[r²SCAN] SrAgAu (P-6m2), 197Au Mössbauer spectrum: quadrupole splitting ΔEQ of Au = 2.45 mm/s, principal EFG component Vzz at the Au site = 23.1 ×10²¹ V/m², η of the EFG at Au = 0.00
[r2SCAN + spin-orbit coupling] MnPdAuZn (I-4m2): Mn orbital magnetic moment (spin quantization axis along c) = 0.000 μB, Mn orbital moment for magnetization along the a axis = 0.006 μB
[r²SCAN] HfIrZn11 (C2/m): principal EFG component Vzz at the Hf site = -9.14 ×10²¹ V/m², η of the EFG at Hf = 0.71, Hf quadrupolar coupling magnitude = 745 MHz, highest pure quadrupole resonance frequency of hafnium = 151 MHz, principal EFG component Vzz at the Ir site = -4.22 ×10²¹ V/m², η of the EFG at Ir = 0.99
[r2SCAN + spin-orbit coupling] YMnSi (Pnma): Y orbital magnetic moment (spin quantization axis along c) = -0.003 μB, Mn orbital magnetic moment (spin quantization axis along c) = 0.007 μB, Y orbital moment for magnetization along the a axis = 0.001 μB, Mn orbital moment for magnetization along the a axis = 0.014 μB
[r2SCAN+rVV10] cadmium tin phosphide (100) on a cubic cadmium sulfide (100) substrate, lattice match 2: reversible work per unit area to separate the interface into two free surfaces = 1.47 J/m^2, potential step due to the interface dipole = -0.21 eV
[r²SCAN] Ba6Ge2N (P21/c): net magnetic moment μ = 0.00 μB/atom
[r2SCAN + spin-orbit coupling] MnPd4Pt (P2/m, #10): Mn orbital magnetic moment (spin quantization axis along c) = 0.029 μB, Mn orbital moment for magnetization along the a axis = 0.020 μB
[r²SCAN] AgPdSe4 (P2/m, #10): light transmittance τv of a 10 nm layer = 28 %
[r²SCAN] CeAgCd2 (Fm-3m): mean Bader effective charge QB of Ce = 1.30 e, mean Bader effective charge QB of Ag = -0.54 e, mean Bader effective charge QB of Cd = -0.38 e
[r²SCAN] CuB2S4O16 (P-1, #2), at a temperature of 300 K: phononic part of the thermal conductivity = 2.1 W m-1 K-1, isotopically pure κph = 2.1 W m-1 K-1, lattice thermal conductivity κL for 100 nm grains = 1.8 W m-1 K-1, phononic thermal diffusivity = 1.1 mm²/s, anharmonic phonon line width in % of frequency (heat-capacity-weighted average) = 2.0
[r2SCAN+rVV10 with HSE06 band edges] Pm-3m Sc3InN(111) on P-3m1 SrMg2Bi2(0001) (remark: this method failed a lab check: a barrier's change between two metals on one substrate): ΦBp = 0.01 eV
[r²SCAN] Y3Ir2Ga9 (Immm): principal EFG component Vzz at the Ir site = -7.81 ×10²¹ V/m², η of the EFG at Ir = 0.67, Ir quadrupolar coupling magnitude = 154 MHz, highest pure quadrupole resonance frequency of iridium = 82.7 MHz
[r2SCAN + spin-orbit coupling] V3WTe7Se (R3m, #160): Se orbital moment for magnetization along the a axis = 0.007 μB
[r²SCAN] RhIrGa2 (P4/mmm, #123), 193Ir Mössbauer spectrum: quadrupole splitting ΔEQ of Ir = -0.32 mm/s, principal EFG component Vzz at the Ir site = -2.08 ×10²¹ V/m², η of the EFG at Ir = 0.00
[r²SCAN] CaLa6Mg (C2/m, #12): Mg quadrupolar coupling magnitude = 0.734 MHz, highest pure quadrupole resonance frequency of magnesium = 0.202 MHz
[r2SCAN+rVV10 with HSE06 band edges] Pnma YF3(010) on Fm-3m PbS(100) (remark: this method missed its lab check): electron barrier from PbS into YF3 = 3.32 eV
[r²SCAN] BaAu4Al4 (P4_2/nmc, #137), 197Au Mössbauer spectrum: quadrupole splitting ΔEQ of Au = -1.77 mm/s, principal EFG component Vzz at the Au site = -16.7 ×10²¹ V/m², η of the EFG at Au = 0.01
[r2SCAN+rVV10] BaSrAu2Sb2 (P-3m1), 197Au Mössbauer spectrum: quadrupole splitting ΔEQ of Au = 4.38 mm/s, principal EFG component Vzz at the Au site = 41.3 ×10²¹ V/m², η of the EFG at Au = 0.00
[r²SCAN] Ag2AuGa2 (C2/c, #15), 197Au Mössbauer spectrum: quadrupole splitting ΔEQ of Au = 1.49 mm/s, principal EFG component Vzz at the Au site = 13.4 ×10²¹ V/m², η of the EFG at Au = 0.52
[r2SCAN + spin-orbit coupling] HfZrMnCo (P4mm, #99): Hf orbital magnetic moment (spin quantization axis along c) = -0.037 μB, Zr orbital magnetic moment (spin quantization axis along c) = -0.017 μB, Hf orbital moment for magnetization along the a axis = -0.023 μB, Zr orbital moment for magnetization along the a axis = -0.015 μB
[r²SCAN] Mg2Zr3PdPt2Al (Amm2, #38): principal EFG component Vzz at the Pt site = 33.5 ×10²¹ V/m², η of the EFG at Pt = 0.19
[r2SCAN+U] Ca2NiPtO6 (C2/m, #12): elastic constant C44 = 24.8 GPa, elastic constant C25 = 0.0 GPa
[r2SCAN with HSE06 band edges] Bi25GaO39 (P1, #1), substitutional nickel on the gallium site: (1-/3-) defect level below the bottom of the conduction band = 0.19 eV
[r²SCAN] BaAu6Ga (R-3m, #166): principal EFG component Vzz at the Au site = -15.6 ×10²¹ V/m², η of the EFG at Au = 0.25, Au quadrupolar coupling magnitude = 206 MHz, highest pure quadrupole resonance frequency of gold = 104 MHz